At the r²SCAN level, Y on Ru's site in amorphous Ru80P20 (mean over sites) (remark: this method missed its lab check; a learned potential made the glass; only 1 site gave a value; sites were chosen for an easy hop of the host's atom) shows a relative activation energy for vacancy hopping vs Ru (barrier difference less binding) of -0.51 eV.